When the (001) surface plane of triclinic Pd13Se2 (P-1) is calculated with DFT-r2SCAN, the surface energy σ is 0.9 J m⁻².